{"compound": "TlScSnTe3", "space_group": "P21/m", "system": "119Sn Mössbauer resonance", "method": "r²SCAN+rVV10", "tin isomer shift referenced to SnO2 or CaSnO3 [mm/s]": 2.83, "QS(Sn) [mm/s]": 0.71, "tin electric field gradient (Vzz) [×10²¹ V/m²]": -7.89, "electric field gradient asymmetry η at the tin nucleus": 0.76}
{"compound": "Co3Zn5", "space_group": "Cmmm", "method": "r²SCAN", "density of states at the Fermi energy [per eV per atom]": 0.29}
{"compound": "Na2Sc2TeS6", "space_group": "C2/m", "method": "r²SCAN", "electron mass parallel to the b-axis [m₀]": 1.6, "me* at 4° from [101] [m₀]": 2.0, "[10−1]-direction electron mass [m₀]": 6.4}
{"compound": "BaB2S4", "space_group": "R-3c", "method": "HSE", "calculated smallest direct gap [eV]": 3.97, "bandgap calculated with spin–orbit coupling (SOC) [eV]": 3.89}
{"compound": "Ag2GaAl2", "space_group": "P-3m1", "method": "r²SCAN", "gallium electric field gradient (Vzz) [×10²¹ V/m²]": -2.81, "electric field gradient asymmetry η at the gallium nucleus": 0.00, "Ga quadrupolar coupling constant CQ (absolute value) [MHz]": 11.6, "highest nuclear quadrupole resonance frequency of gallium [MHz]": 5.80, "aluminum electric field gradient (Vzz) [×10²¹ V/m²]": -1.08, "electric field gradient asymmetry η at the aluminum nucleus": 0.00}
{"compound": "BSeF", "space_group": "R3m", "method": "r²SCAN+rVV10", "convex hull distance ΔE_hull [meV atom⁻¹]": 30, "cohesive energy [eV atom⁻¹]": 4.72, "density [g/cm3]": 3.80}
{"compound": "Sr5Sn4", "space_group": "C2/m", "method": "r²SCAN", "ħω_p [eV]": 1.47, "square root of the mean-square Fermi velocity [×10⁵ m/s]": 3.40, "ρ0 × λ [×10⁻¹⁶ Ω m²]": 83.7, "minimum plasma frequency [eV]": 0.90, "largest principal plasma frequency [eV]": 1.90, "resistivity × MFP along the best axis [×10⁻¹⁶ Ω m²]": 54.3}
{"compound": "Y2ScZr", "space_group": "Amm2", "method": "r²SCAN", "product of resistivity and electron mean free path along the least favourable axis [×10⁻¹⁶ Ω m²]": 58.6}
{"compound": "Sr3U2PuN6", "space_group": "C2/m", "method": "HSE", "calculated band-gap energy [eV]": 0.0}
{"compound": "ordered Rb0.5Li0.5CdCl3", "space_group": "C2/c", "method": "r²SCAN+rVV10", "average QTAIM charge of Rb [e]": 0.87, "average QTAIM charge of Li [e]": 0.90, "average QTAIM charge of Cd [e]": 1.19, "average QTAIM charge of Cl [e]": -0.69}
{"compound": "NaAgPuS3", "space_group": "P21/m", "method": "HSE", "calculated smallest direct gap [eV]": 1.24}
{"compound": "HgSnBrCl", "space_group": "Pm", "method": "r²SCAN+rVV10", "electron mass parallel to the b-axis [m₀]": 0.37, "electron effective mass at 19° from the a axis [m₀]": 0.48, "electron effective mass at 19° from c* [m₀]": 0.60}
{"compound": "(C4H4N2)(C2I2F4)", "space_group": "P-1", "method": "r²SCAN+rVV10", "enthalpy of formation [eV atom⁻¹]": -0.4}
{"compound": "LaScZn2", "space_group": "P4/mmm", "method": "r²SCAN", "remark": "metallic, and in good metals electrons carry most of the heat", "Pugh's ratio B/G": 2.23, "longitudinal wave speed cL [km/s]": 4.11, "transverse speed of sound [km/s]": 2.18, "average sound speed v_avg [km/s]": 2.43, "Debye characteristic temperature [K]": 258, "lower limit of lattice thermal conductivity [W m⁻¹ K⁻¹]": 0.60}
{"compound": "Sc2ZrZn6", "space_group": "P6/mmm", "method": "r²SCAN", "average QTAIM charge of Sc [e]": 1.52, "average QTAIM charge of Zr [e]": 1.36, "average QTAIM charge of Zn [e]": -0.73}
{"compound": "Tl2InCl3", "space_group": "Cmcm", "method": "r²SCAN+rVV10 shifted to the HSE06 gap", "zero-frequency electronic refractive index": 2.22, "electronic part of the relative permittivity (εel)": 4.91, "RI at 589 nm": 2.36, "long-wavelength refractive-index anisotropy": 0.020, "birefringence value (Δn) at λ = 589 nm": 0.032, "reciprocal dispersive power": 9.4}